Simulation summary

Within GGA-PBEsol, a magnesium atom occupying an indium lattice site (MgIn) (next to 1 As and 3 Sb) in In2AlAsSb2 (No. 156) ((0001) biaxial strain ε∥ = +2% (ordered-cell indexing), 1 of 8 sublattice sites) is found to have a lattice constant a of 4.516 Å, a lattice constant c of 10.75 Å, a mean distance from the doped site to its 4 nearest neighbours of 2.740 Å and a change in volume per atom of 0.439 %.
An antimony atom occupying a silicon lattice site (SbSi) (site 2 of 3) in SnSi3C4 (No. 156) (1 of 12 replaced) was studied in GGA-PBEsol, where its lattice constant a equals 3.237 Å, its lattice constant c equals 10.58 Å, its mean distance from the doped site to its 4 nearest neighbours equals 2.116 Å and its change in volume per atom equals 2.869 %.
a (100)-oriented CrCS surface (No. 31) (film thickness 4.3 Å) was studied in GGA-PBEsol (remark: doubtful), where its mean distance to the nearest neighbour equals 1.784 Å, its distance between the film's outermost nuclei equals 4.470 Å and its shortest distance between two atoms equals 1.720 Å.
Within PBE0@PBE, a (110)-oriented zinc oxide surface (No. 216) (film thickness 8.2 Å) is found to have an electron affinity of 4.34 eV. As measured, ZnO (P63mc) has an electron affinity of 4.17 eV (from conduction band minimum versus vacuum).
The (010) surface of InAlPAs (Cc) (8.2 Å film) was studied in HSE06@PBE, where its ionization energy equals 5.71 eV.
Within GGA-PBEsol, a (010)-oriented Zn2HfSnO6 surface (No. 14) (film thickness 8.0 Å) is found to have a calculated smallest direct gap of 1.987 eV.
a (11-20)-oriented In2PSb surface (No. 156) (film thickness 8.7 Å) was studied in r²SCAN, where its electron affinity equals 3.75 eV.
Within GGA-PBE, a (001)-oriented RuIn3 surface (No. 136) (film thickness 10.8 Å) is found to have a work function of 4.22 eV.
a (100)-oriented TaNbN2 surface (No. 44) (film thickness 5.9 Å) was studied in rev-vdW-DF2, where its work function equals 4.43 eV.
Within LDA, a neutral vacant zirconium site (VZr) in Hf2ZrSe3Te3 (No. 156) (36-atom cell, μi = μi(pure element)) (remark: doubtful: it includes the strain energy of another functional's geometry) is found to have a defect formation energy of 5.17 eV.
a (100)-oriented rutile vanadium dioxide surface (No. 136) (film thickness 9.1 Å) was studied in LDA (remark: doubtful), where its density of states within about 0.2 eV of the Fermi level equals 0.684 states/eV per atom.
A neutral interstitial hydrogen atom (H(i)) in Mg3ZnO4 (No. 166) (32-atom cell, μi = μi(pure element)) was studied in MACE-MPA-0 (machine-learned potential), where its defect formation energy equals 2.09 eV.
A neutral vacant silicon site (VSi) (site 1 of 5) in Si5C (No. 187) (36-atom host supercell, Si-rich regime) was studied in r²SCAN, where its defect formation energy equals 1.71 eV.
a (0001)-oriented HgSn3 surface (No. 194) (film thickness 5.5 Å) was studied in r²SCAN (remark: doubtful: it includes the strain energy of another functional's geometry), where its surface energy equals 0.27 J/m2.
Within GGA-PBEsol, a (001)-oriented GeSiO4 surface (No. 13) (film thickness 9.3 Å) is found to have an ionization energy of 7.38 eV.
A tin atom occupying a gallium lattice site (SnGa) in chalcopyrite silver gallium telluride (1 of 8 replaced) was studied in r²SCAN (remark: doubtful), where its net spin moment of the cell equals 0.500 μB and its largest spin moment on one atom equals 0.068 μB.
Ta2Nb3WC6 (No. 12) was studied in GGA-PBEsol, where its lattice constant a equals 10.38 Å, its lattice constant b equals 3.126 Å, its lattice constant c equals 8.854 Å, its density equals 11.45 g/cm³, its mean distance to the nearest neighbour equals 2.201 Å and its β of the conventional cell equals 115.2 °.
Al6GaBP8 (No. 216) was studied in GGA-PBEsol, where its hole mass (harmonic mean over directions) equals 0.329 m_e, its shear modulus (Hill average) equals 51.77 GPa, its Young's modulus (Hill average) equals 130.7 GPa, its highest zone-centre vibration of the computed cell equals 529.6 cm⁻¹, its energy of mixing from Al3GaP4 and Al3BP4 in the P-43m structure equals 21.94 meV/atom and its Poisson's ratio (Hill average) equals 0.262.
Within vdW-DF-cx, the (110) surface of zinc-blende SiGe (F-43m) (3.9 Å film, hydrogen-capped) is found to have an electron affinity of 2.74 eV.
Within GGA-PBEsol, lanthanum yttrium oxide (No. 12) is found to have a calculated smallest direct gap of 4.125 eV.
A nanosheet of indium(I) bromide (No. 63) (layer number N = 1) was studied in vdW-DF2, where its ionization energy equals 5.38 eV.
Within rev-vdW-DF2, a chlorine atom occupying a sulfur lattice site (ClS) (site 3 of 3) in W2S3Te (No. 156) (1 of 12 replaced) is found to have a substitution energy of 1.50 eV.
hafnium carbide (No. 194) was studied in SCAN, where its density of states within about 0.4 eV of the Fermi level equals 0.084 states/eV per atom.
Within MEAM (force field), Pd2Ni3 (I4/mmm) is found to have a volume of 12.6 Å³/atom.
Within LDA, GaAl2PAs2 (No. 8) (remark: doubtful: it includes the strain energy of another functional's geometry) is found to have an energy of formation of -0.45 eV/atom.
The (110) surface of anatase TiO2 (I41/amd) (4.0 Å film) was studied in LDA, where its calculated smallest direct gap equals 1.838 eV. Experiment gives bulk TiO2 (anatase, I41/amd) a smallest direct gap of 3.5 eV.
Within r²SCAN, the (100) surface of ThCr2Si2-type BaPd2As2 (I4/mmm) (9.0 Å film) is found to have a density of states within about 0.2 eV of the Fermi level of 0.425 states/eV per atom.
Within GGA-PBE, fcc iron (No. 225) (remark: not the ground state) is found to have a lattice constant a of 3.483 Å, a density of 8.779 g/cm³, a mean distance to the nearest neighbour of 2.463 Å and a shortest distance between two atoms of 2.463 Å. In experiments on it, a = 3.647 Å (γ, cF4, high-temperature phase) and the density is 7.65 g/cm³ (γ, fcc, high-temperature phase).
D023 titanium trialuminide (No. 139) was studied in GGA-PBE, where its lattice constant a equals 3.898 Å, its lattice constant c equals 16.67 Å, its density equals 3.378 g/cm³, its mean distance to the nearest neighbour equals 2.757 Å and its shortest distance between two atoms equals 2.756 Å. Experimentally, TiAl3 (I4/mmm) has a = 5.435, c = 8.577 Å (tetragonal). Experimentally, TiAl3 (D0_22, I4/mmm) has a density of 3.45 g/cm³.
Within LDA, Ru2IrNi2Al5 (No. 99) is found to have a density of states within about 0.2 eV of the Fermi level of 0.453 states/eV per atom.
Within PET-OMAD-S (machine-learned potential), a (110)-oriented Mg4Ag5Cd surface (No. 123) (film thickness 7.1 Å) is found to have a surface energy of 0.87 J/m2.
a (11-20)-oriented AlBN2 surface (No. 156) (film thickness 5.7 Å) was studied in GGA-PBEsol, where its electron affinity equals 2.83 eV.